Simulation summary

Compound  Space group  Case  Theory  Remark  Result
rhombohedral IrRhCo2 intermetallic  R-3m  -  PBE  -  net spin moment 0.98 μB per atom
orthorhombic titanium tungsten silicide (TiWSi4)  F222  -  MACE-MPA-0 (machine-learned potential)  -  formation energy -0.45 eV per atom
NaLi2Bi3S6  C2/m  -  r²SCAN  -  frequency of the lowest Γ-point optical mode (negative values denote imaginary frequencies) 15.30 1/cm; average ε∞ 8.257; directionally averaged long-wavelength refractive index 2.874
hexagonal AlBN2  P-6m2  external pressure of 4.5 GPa  GW (G₀W₀@PBE)  -  calculated smallest direct gap 3.164 eV
monoclinic tantalum iridium oxide (TaIrO4)  P2_1/c  -  PBEsol  -  mean Ir-site bond distance (CN = 6) 2.033 Å
trigonal CuGe2TiO5  P3m1  -  rev-vdW-DF2  -  atomic volume 13.9 Å3/atom
B2 RuTi  Pm-3m  -  PBEsol  -  DOS within ~0.2 eV of EF 0.254 states/eV per atom; Fermi velocity averaged over the Fermi surface 7.363 10⁵ m/s
Sn4PbGe3  Pm  -  PBEsol  -  atomic volume 30.8 Å3/atom
trigonal Mo2SeTe3  P3m1  -  rVV10  -  atomic volume 25.2 Å3/atom
indium telluride (InTe)  -  isolated sheet  HSE06  -  calculated smallest direct gap 2.054 eV
orthorhombic scandium lead tantalum oxide (ScPb2TaO6)  Amm2  -  revPBE  doubtful: it includes the strain energy of another functional's geometry  formation energy -2.22 eV per atom
monoclinic Cd4S2SeTe  Pm  -  r²SCAN+rVV10  -  DOS within ~0.2 eV of EF 0.091 states/eV per atom